{"compound": "Hf2IrIn", "space_group": "No. 123", "method": "r2SCAN", "net magnetic moment μ [μB per atom]": 0.00}
{"compound": "Tl2MgNiF6", "space_group": "No. 225", "method": "r2SCAN+U", "net magnetic moment μ [μB per atom]": 0.00}
{"compound": "K2PuBr4Cl2", "space_group": "No. 12", "method": "HSE06", "calculated direct gap Eg^dir [eV]": 2.37}
{"compound": "Ni2AuGa2", "space_group": "No. 127", "method": "r2SCAN", "real relative permittivity (n² − k²) at 633 nm": 6.8, "optical dielectric constant (imaginary part, 633 nm)": 20}
{"compound": "CaAu3Al2", "space_group": "No. 62", "method": "r2SCAN", "Ca 3d PDOS at EF (states/eV/Ca atom)": 0.42, "Au 5d PDOS at EF (states/eV/Au atom)": 0.072, "Al 3p PDOS at EF (states/eV/Al atom)": 0.41}
{"compound": "Cs2Hg2CrBr4", "space_group": "I4/mmm", "method": "r2SCAN+rVV10", "mh* (ab plane) [m₀]": 3.5, "hole effective mass along the c axis [m₀]": 1.2}
{"compound": "Na3CuSnSe4", "space_group": "P21/c", "method": "r2SCAN+rVV10", "occupied Se 4p band center relative to the valence band maximum [eV]": -2.57}
{"compound": "Cs4RhO4", "space_group": "No. 87", "method": "r2SCAN+rVV10 shifted to the HSE06 gap", "calculated absorption onset relative to the band gap [eV]": 0.43, "direct optical absorption onset E_onset at 10 μm⁻¹ [eV]": 3.11, "absorption coefficient at 589 nm from direct transitions [per μm]": 0.00, "η_max of an ideal 0.5 μm thick solar cell (direct transitions only) [%]": 3.4}
{"compound": "Na2ZrGe2O7", "space_group": "P-1", "method": "r2SCAN", "zirconium electric field gradient (Vzz) [×10²¹ V/m²]": -3.47, "EFG asymmetry parameter η at the Zr site": 0.80, "magnitude of the Zr quadrupole coupling constant [MHz]": 14.8, "frequency of the uppermost Zr NQR line [MHz]": 4.04}
{"compound": "YMg5In6", "space_group": "No. 71", "method": "r2SCAN", "average atomic basin volume of yttrium from Bader analysis [Å^3]": 18.0, "average atomic basin volume of magnesium from Bader analysis [Å^3]": 8.4, "average atomic basin volume of indium from Bader analysis [Å^3]": 36.5}
{"compound": "Cs2KNaS2", "space_group": "Ibam", "method": "r2SCAN+rVV10", "calculated bandgap [eV]": 3.04}
{"compound": "D03 TaW3", "method": "r2SCAN", "N(EF) [per eV per atom]": 0.40}
{"compound": "CsBr2Cl4", "space_group": "No. 122", "method": "r2SCAN+rVV10", "cell volume per atom [Å³/atom]": 32.0}
{"compound": "Ce2Co12P7", "space_group": "No. 174", "method": "r2SCAN", "average atomic basin volume of cerium from Bader analysis [Å^3]": 16.7, "average atomic basin volume of cobalt from Bader analysis [Å^3]": 10.4, "average atomic basin volume of phosphorus from Bader analysis [Å^3]": 13.7}
{"compound": "Ra2SrRuO6", "space_group": "Fm-3m", "method": "r2SCAN", "reflectivity at 450 nm [%]": 25, "reflectivity at 550 nm [%]": 23, "reflectivity at 633 nm [%]": 21, "reflectivity at 650 nm [%]": 21}
{"compound": "La2Ni3Si", "space_group": "P63/mmc", "method": "r2SCAN", "mean Bader effective charge QB of La [e]": 1.17, "mean Bader effective charge QB of Ni [e]": -0.59, "mean Bader effective charge QB of Si [e]": -0.56}
{"compound": "Y3PtSi3", "space_group": "No. 12", "method": "r2SCAN", "average imaginary part of the interband relative permittivity (800–2500 nm)": 27}
{"compound": "C4H12Cu3Mo2N2O10", "space_group": "No. 2", "method": "r2SCAN+U+rVV10 shifted to the HSE06 gap", "direct optical absorption onset E_onset at 1 μm⁻¹ [eV]": 3.65, "calculated absorption onset relative to the band gap [eV]": 0.15, "direct optical absorption onset E_onset at 10 μm⁻¹ [eV]": 4.08, "absorption coefficient at 589 nm from direct transitions [per μm]": 0.00, "η_max of an ideal 0.5 μm thick solar cell (direct transitions only) [%]": 0.9}
{"compound": "CaNi7O12", "space_group": "Im-3", "method": "r2SCAN+U", "calcium electric field gradient (Vzz) [×10²¹ V/m²]": 0.00, "oxygen electric field gradient (Vzz) [×10²¹ V/m²]": -13.6, "EFG asymmetry parameter η at the O site": 0.40, "magnitude of the O quadrupole coupling constant [MHz]": 8.44, "frequency of the uppermost O NQR line [MHz]": 2.46}
{"compound": "TiAu4Al", "space_group": "No. 12", "method": "r2SCAN", "3d-projected electron count per Ti site in the occupied bands": 2.9, "occupied Ti 3d band center relative to the Fermi level [eV]": -2.43, "5d-projected electron count per Au site in the occupied bands": 9.6, "occupied Au 5d band center relative to the Fermi level [eV]": -5.35, "3p-projected electron count per Al site in the occupied bands": 2.5, "occupied Al 3p band center relative to the Fermi level [eV]": -4.67}
{"compound": "LaAuO2", "space_group": "No. 194", "method": "r2SCAN", "magnitude of the O quadrupole coupling constant [MHz]": 5.85, "frequency of the uppermost O NQR line [MHz]": 1.75}
{"compound": "Rb2PbCoO4", "space_group": "I-4", "method": "r2SCAN+U", "depth of the other spin channel's band edge below the valence band maximum [eV]": 0.05, "opposite-spin conduction band edge above the CBM [eV]": 0.16}
{"compound": "Ca8Pd3Pt2", "space_group": "No. 65", "method": "r2SCAN", "free-carrier plasma frequency [eV]": 2.48, "RMS Fermi velocity [×10⁵ m/s]": 4.21, "ρ0λ product [×10⁻¹⁶ Ω m²]": 35.9, "ħω_p,min [eV]": 2.27, "largest intraband plasma frequency [eV]": 2.63, "best-axis ρλ [×10⁻¹⁶ Ω m²]": 32.8}
{"compound": "KTl2AgCl4", "space_group": "No. 74", "method": "r2SCAN+rVV10", "heat of formation [eV atom⁻¹]": -1.30}